Simulation summary

Calculations on monoclinic Li2YScSe3S in Pm, No. 6 with DFT (r2SCAN) yield a heat of formation of -1.9 eV/atom.